DFT results

Q: What does r²SCAN with independent particles and HSE06's gap give for Gd3InO6 [Ia-3] (gap: HSE06, wavelength: 589, thickness: 500)?
A: The variation of the optical absorption onset with polarisation is 0.00 eV, the α(589 nm) is 0.00 per μm, the photovoltaic efficiency limit for an absorber thickness of 500 nm is 0.3 %, the high-frequency dielectric constant ε∞ in the independent-particle approximation is 3.89 and the Abbe number is 34.0.

Task: estimate the r²SCAN with independent particles and HSE06's gap result for In1 Rb1 Te2 [I4/mcm].
Answer: variation of the optical absorption onset with polarisation 0.13 eV, high-frequency dielectric constant ε∞ in the independent-particle approximation 6.78, photovoltaic efficiency limit for an absorber thickness of 500 nm 6.3 % and α(589 nm) 0.00 per μm

Task: estimate the r²SCAN with independent particles and HSE06's gap result for Cd5 S4 Te1 [I-4].
Answer: variation of the optical absorption onset with polarisation 0.06 eV, high-frequency dielectric constant ε∞ in the independent-particle approximation 5.71, photovoltaic efficiency limit for an absorber thickness of 500 nm 21.9 % and α(589 nm) 2.54 per μm

Q: What does r²SCAN+rVV10 with independent particles and HSE06's gap give for K2NaInSb2 [Cmce]?
A: The variation of the optical absorption onset with polarisation is 0.35 eV, the high-frequency dielectric constant ε∞ in the independent-particle approximation is 8.51, the photovoltaic efficiency limit for an absorber thickness of 500 nm is 29.5 % and the α(589 nm) is 19.27 per μm.

Task: estimate the r²SCAN+rVV10 with independent particles and HSE06's gap result for Cu1 Ge1 P1 S1 [Pca21].
Answer: variation of the optical absorption onset with polarisation 0.23 eV, high-frequency dielectric constant ε∞ in the independent-particle approximation 10.38, photovoltaic efficiency limit for an absorber thickness of 500 nm 17.2 % and α(589 nm) 5.28 per μm

Task: estimate the r²SCAN+rVV10 with independent particles and HSE06's gap result for Ba2InSbTe5 [Pnma].
Answer: variation of the optical absorption onset with polarisation 0.19 eV, high-frequency dielectric constant ε∞ in the independent-particle approximation 10.39, photovoltaic efficiency limit for an absorber thickness of 500 nm 24.4 % and α(589 nm) 15.72 per μm

Task: estimate the r²SCAN with independent particles and HSE06's gap result for Nb3 O6 Ti1 [R-3] (gap: HSE06, wavelength: 589, thickness: 500).
Answer: variation of the optical absorption onset with polarisation 0.01 eV, α(589 nm) 19.52 per μm, photovoltaic efficiency limit for an absorber thickness of 500 nm 27.0 % and high-frequency dielectric constant ε∞ in the independent-particle approximation 9.26

Q: What does r²SCAN+U with independent particles and HSE06's gap give for As4 Ba2 Fe2 O11 [I4/mcm] (gap: HSE06, wavelength: 589, thickness: 500)?
A: The variation of the optical absorption onset with polarisation is 0.25 eV, the α(589 nm) is 0.00 per μm, the photovoltaic efficiency limit for an absorber thickness of 500 nm is 0.2 %, the high-frequency dielectric constant ε∞ in the independent-particle approximation is 3.76 and the Abbe number is 22.1.